Calculated properties

trigonal PtPdGe (P31m) / rMS-RPBEl / D(E) averaged from about 0.4 eV below to about 0.4 eV above E_F: 0.229 states/eV per atom
(100)-oriented tetragonal Pt₂Rh₅ surface (I4/mmm), 6.7 Å thick / r2SCAN+SOC / calculated band gap E_g: 0.00 eV
(110)-oriented tetragonal AlCo₂Si surface (P4/mmm), 7.6 Å thick / LDA / D(E) averaged from about 0.2 eV below to about 0.2 eV above E_F: 0.877 states/eV per atom
(001)-oriented tetragonal VYGe surface (P4/nmm), 7.6 Å thick / PBEsol / net magnetization: 0.00 μB per atom
hexagonal RhMnP (P-62m), As on the P site (next to 3 Mn and 6 Rh), substitution level 1/9 / r2SCAN / unit-cell parameter a: 6.249 Å / lattice constant c: 3.609 Å / avg. dopant–NN distance (9 neighbors): 2.527 Å / volume change per atom: 1.532 %
tetragonal ScB₄ (P4/mbm) / HSE06 / D(E) averaged from about 0.4 eV below to about 0.4 eV above E_F: 0.103 states/eV per atom
orthorhombic GaScMgSe₄ (P222) / PBEsol / ε(0): 9.8
tetragonal YLa₆S₈ (I4/mmm), neutral S vacancy defect (6-fold site), 30 atoms per supercell / r2SCAN / D(E) averaged from about 0.4 eV below to about 0.4 eV above E_F: 0.433 states/eV per atom
CuGaBr4 (C2) / evGW0@r2SCAN / strong-absorption edge at α = 10 × 10⁴ cm⁻¹: 4.377 eV / reflectance at 589 nm: 10.91 % / refractive index at 589 nm: 1.987 / 589 nm extinction coefficient: 0.000 / refractive index at 193 nm: 2.844 / 193 nm extinction coefficient: 0.735
tetragonal InNi₂Mg (P4/mmm), Li on the Mg site, substitution level 1/8 / PBEsol / energy of substitution: 0.40 eV
(11-20)-oriented trigonal VPbAsO₆ surface (P312), 7.5 Å thick / HSE06 / electron affinity χ: 4.50 eV
Mo3Ga2B2 (Immm) / PBEsol / D(E) averaged from about 0.4 eV below to about 0.4 eV above E_F: 0.690 states/eV per atom
wolframite-type NbScO₄ (P2/c), Na on the Nb site, substitution level 1/4 / HSE06 / energy of substitution: 13.35 eV
(10-11)-oriented rhombohedral ZrCaO₃ surface (R-3), 9.2 Å thick / TASK / ionisation energy: 5.20 eV
rhombohedral LaCsTe₂ (R3m) / r2SCAN+D4 / calculated largest gap near E_F: 2.078 eV / calculated energy of the lowest unoccupied state relative to the highest occupied state: 2.078 eV
(100)-oriented tetragonal WTa₂B₂ surface (P4/mbm), 12.1 Å thick / r2SCAN+SOC / surface formation energy: 3.94 J m-2